DFT results

formula & symmetry & system & theory & remark & result & measured \\
\hline
COTe & R3m & - & optPBE-vdW & - & softest optical mode frequency at q = 0 (negative if unstable) 73.21 cm⁻¹ & - \\
Lu2ZrRh & P4/mmm & - & HSE06 & - & computed VBM–CBM gap 0.00 eV & - \\
CsSnF2Br & Cm & -0.75% uniaxial strain along [010] & PBEsol & - & maximum distance from Sn to its first-shell neighbors 2.062 Å; ⟨ε$_{⊥}$⟩ 0.137 % & - \\
WSeCl4 & P-1 & - & LDA & doubtful: it includes the strain energy of another functional's geometry & formation energy from the elements -0.88 eV/atom & - \\
MgZrIrCo & F$\bar{4}$3m & (110) in-plane biaxial strain of -1.5% & PBEsol & - & softest optical mode frequency at q = 0 (negative if unstable) 168.6 cm⁻¹ & - \\
TiCuAl4 & P4/mmm & - & WC & - & D(E) averaged from about 0.2 eV below to about 0.2 eV above E$_{F}$ 0.641 states/eV per atom & - \\
MoWO6 & Cmm2 & - & PBEsol & - & volume 13.9 Å³/atom & - \\
LaTaAsO & P4/nmm & - & HSE06 & - & D(E) averaged from about 0.2 eV below to about 0.2 eV above E$_{F}$ 0.353 states/eV per atom & - \\
TiCu3 & Pmmn & - & HSE12 & - & softest optical mode frequency at q = 0 (negative if unstable) 93.50 cm⁻¹ & - \\
CsRbK$_{2}$CdAs$_{2}$ & R3m & - & r2SCAN & - & harmonic mean of the directional hole effective masses 1.513 m₀ & - \\
Sr3Fe2PbO9 & P-3m1 & - & PBEsol & doubtful: it relaxed to a cell whose proportions differ from the given one's by over 8% & volume 12.8 Å³/atom & - \\
YSc$_{2}$InN$_{4}$ & Cmmm & (001) in-plane biaxial strain of +0.5% & r2SCAN & - & a-axis length 6.552 Å; b-axis lattice constant 9.426 Å; lattice parameter c 3.292 Å; mass per unit volume 5.712 g/cm³; avg. NN distance r$_{NN}$ 2.318 Å; smallest first-neighbour distance of scandium 2.322 Å & - \\
Ba$_{6}$ZrSe$_{8}$ & Fm$\bar{3}$m & - & r2SCAN & - & harmonic mean of the directional hole effective masses 0.719 m₀; highest Γ-point phonon frequency of the simulation cell 167.8 cm⁻¹ & - \\
Hf$_{2}$TiSiC$_{4}$ & P3m1 & - & PBEsol & doubtful & mean electronic dielectric constant ε$_{∞}$ 14.25; n$_{∞}$ (orientational average) 3.775 & - \\
Cd$_{2}$Fe$_{3}$Si & R$\bar{3}$m & (0001) in-plane biaxial strain of +0.8% & r2SCAN & without LO-TO splitting & highest-frequency Γ mode without LO–TO splitting 412 cm⁻¹ & - \\
Fe3Ga & Immm & +1% uniaxial strain along [010] & PBEsol+SOC & - & D(E) averaged from about 0.2 eV below to about 0.2 eV above E$_{F}$ 0.681 states/eV per atom; maximum site-projected spin moment 2.353 Bohr magnetons; largest absolute orbital contribution to an atom's magnetic moment 0.071 Bohr magnetons & unstrained Fe3Ga (Fm-3m): ordered moment 2.18 μB (for Fe, 298 K, site D) \\